RPBE gives N on B's site in h-BN (space group P63/mmc) (at the measured lattice, charge +2, D3h symmetry) an average distance between the defect N atom and 3 neighboring N atoms of 1.353 Å.